We ran r2SCAN on TiTaC in P3m1, No. 156 and found that its density of states N(E) averaged over approximately EF ± 0.2 eV is 0.894 states/eV per atom, its average band velocity magnitude at EF is 2.875 10⁵ m/s, its direction-averaged ωp is 4.405 eV, its Drude ħω_p (ab-plane component) is 4.315 eV, its ħω_p,c is 4.579 eV and its ρ0λ averaged over transport directions is 8.355 10⁻¹⁶ Ω m².
We ran r2SCAN on Ta3Ag in Pm-3m, No. 221 and found that its density of states N(E) averaged over approximately EF ± 0.2 eV is 1.117 states/eV per atom, its average band velocity magnitude at EF is 3.741 10⁵ m/s, its direction-averaged ωp is 5.633 eV and its ρ0λ averaged over transport directions is 7.120 10⁻¹⁶ Ω m².
When CdO in Fm-3m (at 6 GPa) is calculated with PBEsol (remark: doubtful), the density of states N(E) averaged over approximately EF ± 0.2 eV is 0.041 states/eV per atom.
We ran PBEsol on Zr2Si in I4/mcm and found that its density of states N(E) averaged over approximately EF ± 0.2 eV is 0.506 states/eV per atom, its direction-averaged ωp is 3.520 eV, its Drude ħω_p (ab-plane component) is 2.844 eV, its ħω_p,c is 4.583 eV, its ρ0λ averaged over transport directions is 19.06 10⁻¹⁶ Ω m² and its product of resistivity and electron mean free path in the ab plane is 26.39 10⁻¹⁶ Ω m².
When AuCu I is calculated with vdW-DF-cx, the density of states N(E) averaged over approximately EF ± 0.2 eV is 0.301 states/eV per atom and the average band velocity magnitude at EF is 9.835 10⁵ m/s.
When AlB2-type VB2 in P6/mmm is calculated with LDA+SOC, the density of states N(E) averaged over approximately EF ± 0.2 eV is 0.397 states/eV per atom and the average band velocity magnitude at EF is 4.990 10⁵ m/s.
We ran LDA (VWN) on AgAl in P213, No. 198 and found that its density of states N(E) averaged over approximately EF ± 0.2 eV is 0.245 states/eV per atom.
When LuPO3 in R-3c is calculated with r2SCAN, the density of states N(E) averaged over approximately EF ± 0.2 eV is 0.650 states/eV per atom.